Calculated properties

DFT-LDA gives Y substituting for Pb in PbO2 (Pnma) (1 in 8) (remark: doubtful: it includes the strain energy of another functional's geometry) a ΔE<sub>sub</sub> of -5.76 eV. SevenNet-0 (machine-learned potential) predicts that Hf<sub>Zr</sub> (site 1 of 2) in MgZr<sub>6</sub>Sn (P-6m2) (1 in 18) has a ΔE<sub>sub</sub> of 0.08 eV. PET-OMAD-S (machine-learned potential) predicts that In<sub>Sn</sub> (site 1 of 3) in Sn<sub>5</sub>Te<sub>6</sub> (C2/m) (1 in 15) (remark: doubtful: it includes the strain energy of another functional's geometry) has a ΔE<sub>sub</sub> of -0.03 eV. rVV10 gives Ir<sub>Rh</sub> (next to 1 P) in Rh<sub>2</sub>Ni<sub>2</sub>AsP (P4mm) (1 in 8) a ΔE<sub>sub</sub> of 0.85 eV. r2SCAN meta-GGA predicts that Cd<sub>Al</sub> in fluorite-type PtAl<sub>2</sub> (Fm-3m) (1 in 16) has a ΔE<sub>sub</sub> of 1.41 eV. DFT-LDA gives S<sub>O</sub> (4-fold site) in orthorhombic perovskite ZnGeO<sub>3</sub> (1 in 24) (remark: doubtful: it includes the strain energy of another functional's geometry) a ΔE<sub>sub</sub> of 3.98 eV. PET-MAD-S 1.6 (machine-learned potential) predicts that Ge substituting for P in AlB4N3P2 (Imm2) (1 in 10) has a ΔE<sub>sub</sub> of 3.49 eV. PET-OMAD-S (machine-learned potential) predicts that As<sub>Se</sub> (site 2 of 2) in Cu<sub>2</sub>CdSnSSe<sub>3</sub> (Cm) (1 in 12) has a ΔE<sub>sub</sub> of 0.98 eV. vdW-DF3-opt1 predicts that As<sub>P</sub> in LaPd<sub>5</sub>P (P4/mmm) (1 in 4) has a ΔE<sub>sub</sub> of 0.44 eV. rev-vdW-DF2 predicts that As<sub>Se</sub> (site 2 of 3) in PdNb<sub>2</sub>Se<sub>6</sub> (C2/m) (1 in 30) (remark: doubtful: it includes the strain energy of another functional's geometry) has a ΔE<sub>sub</sub> of 1.27 eV. r2SCAN meta-GGA gives Ge substituting for Ga (site 2 of 2) in Sc5Ga3 (C2/m) (1 in 12) (remark: doubtful) a ΔE<sub>sub</sub> of -0.90 eV. HSE06 hybrid DFT predicts that Ru substituting for Sc (site 2 of 3) in B-type Sc2O3 (C2/m) (1 in 12) has a ΔE<sub>sub</sub> of 8.00 eV. r2SCAN meta-GGA gives Ga<sub>Cd</sub> in Cs<sub>3</sub>CdBr<sub>5</sub> (I4/mcm) (1 in 4) a ΔE<sub>sub</sub> of 1.41 eV. r²SCAN+SOC predicts that Ti substituting for Ta in TaRhNiZn (I-4m2) (1 in 8) (remark: doubtful: it includes the strain energy of another functional's geometry) has a ΔE<sub>sub</sub> of -0.82 eV. PET-OMat-S (machine-learned potential) gives Zr substituting for Au in TiAu2 (I4/mmm) (1 in 18) a ΔE<sub>sub</sub> of 0.98 eV. GGA-PBEsol gives S<sub>Te</sub> in CuSbTe (P2<sub>1</sub>3) (1 in 8) a ΔE<sub>sub</sub> of -0.12 eV. GGA-PBEsol gives Cd substituting for In (site 1 of 4) in In4Ga4P7As (Cm) (1 in 12) a ΔE<sub>sub</sub> of 0.87 eV. DFT-LDA gives Sb<sub>Sn</sub> in TiSnTe<sub>4</sub> (I-4) (1 in 5) (remark: doubtful: it includes the strain energy of another functional's geometry) a ΔE<sub>sub</sub> of 0.58 eV. vdW-DF2 predicts that Cd<sub>Ca</sub> (6-fold site) in Ca<sub>5</sub>Ir<sub>3</sub>O<sub>12</sub> (P-62m) (1 in 10) (remark: doubtful: it includes the strain energy of another functional's geometry) has a ΔE<sub>sub</sub> of 4.83 eV. r2SCAN meta-GGA predicts that Ge<sub>Ti</sub> (next to 10 Pd and 4 Ti) in Ti<sub>3</sub>Pd<sub>5</sub> (P4/mmm) (1 in 12) has a ΔE<sub>sub</sub> of 1.13 eV. GGA-PBEsol predicts that Sn substituting for Al (next to 12 Al) in NiAl7 (Fm-3m) (1 in 28) has a ΔE<sub>sub</sub> of 1.09 eV. MACE-MPA-0 (machine-learned potential) predicts that Si<sub>P</sub> in GaBPSb (P3m1) (1 in 9) has a ΔE<sub>sub</sub> of 1.05 eV. r²SCAN+rVV10 gives Fe substituting for Ag in AgNCO (Cmcm) (1 in 8) a ΔE<sub>sub</sub> of 0.36 eV. GGA-PBEsol gives Se<sub>In</sub> in chalcopyrite CuInS<sub>2</sub> (I-42d) (1 in 8) a ΔE<sub>sub</sub> of 2.86 eV.